Calculated properties

crystal; space group; system; method; remark; result
P21/c Hf0.5Zr0.5O2 with 6.25% of the cations replaced by Cr, charge-balanced by O vacancies at 1.56% site concentration; -; stress-free, Hf15Zr15Cr2O63 SQS supercell, one configuration; r2SCAN+rVV10; -; "mean Born effective charge on Cr atoms 3.38 e; mean Born effective charge on Hf atoms 5.16 e; mean Born effective charge on Zr atoms 5.24 e; mean Born effective charge on O atoms -2.58 e"
MoO(OH)* → MoO2* + H* on Mo(110); -; -; harmonic transition-state theory on optB88-vdW//rev-vdW-DF2; the same calculation in rev-vdW-DF2 missed its lab check on barriers; "log10 k_f(200 °C) in s⁻¹ 7.4; log10 k_f(300 °C) in s⁻¹ 8.4; log10 k_f(400 °C) in s⁻¹ 9.1; log10 k_b (s⁻¹ per site, unit coverages) at 300 °C -0.4"
gas-phase dissociative ionization e⁻ + Si(NH2)(OMe)2 → Si(NH2)(OMe)⁺ + OCH3 + 2 e⁻; -; -; r2SCAN-D4//ωB97X-D3(BJ); not checked against measurements; reaction threshold energy from thermochemistry at 0 K 10.92 eV
pair of neutral Si and Hf atoms in vacuum; -; lowest state identified, spin-unrestricted SCF; scalar-relativistic CCSD(T); unlike r2SCAN's; number of excess majority-spin electrons at a distance of 1.3 Å 0.00
In-doped Si3Ge (P-4m2, 2.08% of Si sites substituted, 7.5×10²⁰ cm⁻³); -; ordered alloy, periodic array of neutral dopants, site beside 2 Si and 2 Ge, at the undoped r2SCAN lattice, site symmetry mm2, no spin-orbit coupling; TASK on r2SCAN geometries; "not checked against measurements; another form is close in energy, and other methods may prefer it"; no. of itinerant holes per dopant atom 1
elementary step SiI4* → SiI3* + I* on the Ni-terminated (100) surface of δ-Ni2Si (axes b < a < c); -; -; harmonic transition-state theory on rev-vdW-DF2; "this method missed its lab check on barriers; the saddle has no imaginary mode on a rigid slab; the barrier may be too low, as DFT didn't follow the whole path; it probably has a faster way to split; the saddle is mainly another motion than the bond's breaking"; "log10 k_f(200 °C) in s⁻¹ 12.3; log10 k_f(300 °C) in s⁻¹ 12.3; log10 k_f(400 °C) in s⁻¹ 12.3; log10 k_b (s⁻¹ per site, unit coverages) at 300 °C -6.6; log10 of the reaction probability per gas-surface collision at 300 °C 0.0"
bare monoclinic HfO2(001) substrate; -; ordered monolayer of the amine C8H19N (R-NH2 → RNH2*, R = octyl), 2.53 molecules/nm², 2 per cell; rev-vdW-DF2; includes a rearrangement of the surface; "gauche defect count of the molecular tails 0 per cell; number of adsorbate–surface bonds averaged over the molecules 1 per molecule; average length of the bonds between the molecule's nitrogen and surface hafnium 2.31 Å"
gaseous AsH2Cl⁻; -; doublet, anion of: chloroarsine; ωB97X-D3(BJ); -; vibrational zero-point energy 0.389 eV
amorphous HfO2/monolayer MoS2 stack; -; "O atom (bonded to 3 Hf at 2.06 to 2.11 Å; 1.5 Å into the amorphous HfO2 from the interface) in a stack"; HSE06 ΔSCF on HSE06+D3(BJ) geometries; "atoms' shifts narrowly missed their lab check; one small model of the interface"; O 1s chemical shift from the average binding energy in the bulk-like region of the amorphous HfO2 -0.16 eV
the aqueous cleavage of the Si-H bond of Si(SiH3)3-H (a cluster model of silicon) by two HF; -; 3 further explicit waters, etchant at 1 mol/L, its parts already together, direct path with no adduct; PBE0-D3(BJ)/SMD//B3LYP-D4; this method missed its lab check; "ΔG of the reactant complex vs. separated reactants (25 °C) 33.3 kJ mol⁻¹; transition-state Gibbs energy with respect to the separated reactants at 25 °C (Si-F bond forming, Si-H bond breaking, 5 hydrogen transfers) 101.0 kJ mol⁻¹; Gibbs free energy of the product complex relative to the separated reactants at 25 °C 1.9 kJ mol⁻¹"
indium zinc oxide (amorphous, 5 In per 1 Zn); -; "O atom (bonded to 3 In; 3.51 Å from the defect) at an O vacancy (charge +2; the missing O was bonded to 4 In; nearest metals In at 2.3 Å, In at 2.5 Å, In at 2.6 Å, In at 2.7 Å and Zn at 3.2 Å)"; r2SCAN; "not checked against measurements; a learned potential made the glass; without the cell's charged background, about 0.2 eV higher per unit of positive charge; with the core hole its sign may differ"; "initial-state ΔBE(O 1s) vs. the O mean in the defect-free film -0.33 eV; initial-state chemical shift of the O 1s XPS binding energy from the same atom's defect-free value -0.01 eV"
pair of neutral Li and Ne atoms in vacuum; -; lowest state identified, atoms colliding head-on, vs. initial relative kinetic energy; scalar-relativistic LDA; not checked against measurements; "r_min(E = 1 eV) 1.408 Å; r_min(E = 3 eV) 1.204 Å; r_min(E = 10 eV) 0.978 Å; r_min(E = 30 eV) 0.769 Å; r_min(E = 100 eV) 0.519 Å; r_min(E = 300 eV) 0.3111 Å"
SiC; F-43m; sheared along [11-2] on (111), cell otherwise free to relax; r2SCAN; -; "Si-C bond length (most elongated bond of this type) under a shear strain of 17.5% 1.907 Å; Si-C bond length (most elongated bond of this type) under a shear strain of 21% 1.916 Å; Si-C bond length (most elongated bond of this type) under a shear strain of 24.5% 1.925 Å; Si-C bond length (most elongated bond of this type) under a shear strain of 28% 1.935 Å; Si-C bond length (most elongated bond of this type) under a shear strain of 31.5% 1.947 Å; Si-C bond length (most elongated bond of this type) under a shear strain of 35% 1.960 Å"
aqueous Si-O scission with H3PO4 as the etching species (SiF3-OSi(OH)2F cluster for SiO2); -; extra explicit waters: 3, etchant: 1 M, mechanism: associative; r2SCAN-D4/SMD//B3LYP-D4; this method missed its lab check; "ΔG of the reactant complex vs. separated reactants (25 °C) 4.9 kJ mol⁻¹; Gibbs free energy of the first transition state (Si-O bond formation) relative to the separated reactants at 25 °C 13.9 kJ mol⁻¹; Gibbs energy change from the separated reactants to the first intermediate (adduct) at 25 °C -9.0 kJ mol⁻¹; G_rel(TS2) at 25 °C (Si–O bond making, isolated reactants = 0) 26.1 kJ mol⁻¹; ΔG of the second intermediate vs. separated reactants (adduct, 25 °C) 8.4 kJ mol⁻¹; relative Gibbs energy of intermediate 3 (adduct, 25 °C, separated reactants = 0) 27.0 kJ mol⁻¹"
one W atom on free-standing monolayer 1H-MoS2 with a 21.8° tilt boundary of pentagons and heptagons, with Mo-Mo bonds; -; at its deepest site; r2SCAN+rVV10; -; "magnitude of z relative to the sheet midplane 0.00 Å; Bader charge of W 1.16 e; closest W–S distance 2.47 Å; closest W–Mo distance 2.55 Å"
alpha-GeTe; R3m; interstitial Ag; DD-RSH-CAM; "a lower state may be missing; this method missed its lab check"; "most positive stable charge state 1 e; lowest value of q among the stable charge states -1 e"